Simulation summary

Compound	System	Functional	Remark	Result
surface reaction CH3NCH_ads → CH3_ads + HCN_ads at the Si/Ti-terminated (0001) surface of Ti5Si3	-	harmonic transition-state theory on r²SCAN+rVV10//rev-vdW-DF2	the same calculation in rev-vdW-DF2 missed its lab check on barriers; run without spin, with rev-vdW-DF2's change with spin added; the program warned about an electronic state	log₁₀ of the forward rate constant kf (s⁻¹) at 200 °C 2.0; log₁₀ of the forward rate constant kf (s⁻¹) at 300 °C 4.1; log₁₀ of the forward rate constant kf (s⁻¹) at 400 °C 5.6; log10 kb (s⁻¹ per site, unit coverages) at 300 °C -13.3
zincblende GaAs	Ga-site Gd, charge-neutral	DFT (r2SCAN)	-	onsite force constant Φii of the gadolinium atom along any direction 10.6 eV/Å²
a single Rh adatom on bare wurtzite ZnO(10-10)	unreacted with the surface	rev-vdW-DF2	the same calculation in r2SCAN+rVV10 missed its lab check	adatom binding energy Eb, free-atom reference (positive = bound) 2.55 eV
gaseous RuH(PF3)⁺	cation of: hydrido(trifluorophosphine)ruthenium	ωB97M-V//ωB97X-D3(BJ)	-	ground state multiplicity M 3
elementary step SiH4* + * → SiH3* + H* on Ru(10-15)	-	harmonic transition-state theory on optB88-vdW//rev-vdW-DF2	the same calculation in rev-vdW-DF2 missed its lab check on barriers; it probably has a faster way to split; no saddle, as the path falls straight to the products; a reactant or product has no intact minimum	log10 kb (s⁻¹ per site, unit coverages) at 300 °C 10.2
bulk PbTiO3 with the polar tetragonal P4mm structure	at -1% biaxial strain in its (001) plane	r²SCAN+rVV10	not checked against measurements	spontaneous polarization normal to (001) 101.3 μC/cm²
the gas-phase reaction Si(CH3)3(NHSi(CH3)3) + Si(NH2)4 → Si(CH3)3(NH2) + Si(CH3)3(NHSi(NH2)3)	second reactant: a molecular model of an amino group; surface modeled: silicon nitride	ωB97X-D3(BJ)	-	transition-state entropy at 298 K and 1 bar (relative to the separated reactants, singlet path) -229.1 J/(mol K); zero-point contribution to the transition-state enthalpy (relative to the separated reactants, singlet path) 16.3 kJ/mol
α-quartz SiO2	silicon–oxygen divacancy (Vac_Si–Vac_O), charge +1, spin 1/2, about C1 symmetry, nucleus: O with 2 Si at 1.59 to 1.64 Å, 3.52 Å from the atom with the most spin	PBEsol on HSE06 geometries	this charge is never the stable one	¹⁷O isotropic hyperfine coupling constant -4.08 MHz; oxygen-17 anisotropic hyperfine constant b, defined by A∥ = a + 2b -9.59 MHz; ¹⁷O quadrupolar coupling constant CQ -4.81 MHz; site spin magnetisation (Voronoi-cell integration) 0.055 electrons
amorphous InGaZnO4 of low density (5.53 g/cm³)	Zn atom (bonded to 4 O; 3.28 Å from the defect) at an O vacancy (charge 0; the missing O was bonded to 3 In and 1 Ga; nearest metals In at 1.7 Å, Ga at 1.8 Å, In at 2.4 Å, In at 2.6 Å and Zn at 3.3 Å)	LAK on r²SCAN geometries	such values missed their lab check; a learned potential made the glass; the sign means little, as η is near 1	C_Q (e²qQ/h) of ⁶⁷Zn -24.3 MHz
the gas-phase ion-pair formation e⁻ + InBr3(NHMe2) → InBr2(NHMe2)⁺ + Br⁻ + e⁻	-	B2GP-PLYP-D3(BJ)//ωB97X-D3(BJ)	not checked against measurements	thermochemical threshold at 0 K 6.87 eV
H_i in a-Ga2O3	simulation cell of 180 atoms, sample ID 3, Fermi level at the conduction band bottom, energies vs. ½H2	hybrid DFT (HSE06)	a learned potential made the glass; the activation energy is too high, to judge by measurements	E_form,min + E_mig (long-range), charge +1 1.12 eV
gas-phase dissociative ionization e⁻ + AlMe3(py) → AlMe2(py) + CH3⁺ + 2 e⁻	py: pyridine	ωB97M-V//ωB97X-D3(BJ)	not checked against measurements	thermochemical threshold at 0 K 12.87 eV
gas-phase reaction Ir(MeCp)(CO)2 → Ir(CO)2 + MeCp	-	a collision-limit estimate on r²SCAN-D4//PBE0-D3(BJ)	not checked against measurements; spin-orbit coupling is treated only roughly	common logarithm of an upper bound on the high-pressure-limit rate constant in s⁻¹ at 200 °C -22.4; common logarithm of an upper bound on the high-pressure-limit rate constant in s⁻¹ at 300 °C -15.1; common logarithm of an upper bound on the high-pressure-limit rate constant in s⁻¹ at 400 °C -10.0
amorphous indium zinc oxide with an atomic In:Zn ratio of 1:5	Zn atom (bonded to 4 O at 1.93 to 2.10 Å), defect-free, melt-quenched sample 1	HSE06 on r²SCAN geometries	such values missed their lab check; a learned potential made the glass; the sign means little, as η is near 1	C_Q (e²qQ/h) of ⁶⁷Zn -21.2 MHz
amorphous indium zinc oxide with an atomic In:Zn ratio of 1:3	O atom (neighbours Zn at 1.95 Å (which has 4 O), Zn at 1.97 Å (4 O), In at 2.17 Å (6 O), In at 2.19 Å (5 O); 2.5 Å from the defect) at interstitial H (charge -1; as H on metal; nearest metals Zn at 1.8 Å, Zn at 1.9 Å, In at 2.1 Å, Zn at 2.9 Å and Zn at 3.0 Å)	LAK ΔSCF on r²SCAN geometries	not checked against measurements; a learned potential made the glass; usually not the lowest form at this charge; without the cell's charged background, about 0.2 eV higher per unit of positive charge	EB(O 1s) − ⟨EB(O 1s, defect-free film)⟩ -0.40 eV
H2 adsorbed on Si0.5Ge0.5(100), with OH on each dimer's Si and H on its Ge, on alternate sides of the row	coverage 0.82 per nm², intact	HSE06-D3//r²SCAN+rVV10	not checked against measurements; one random arrangement of the alloy	E_slab+ads − E_slab − E_ads,free -0.10 eV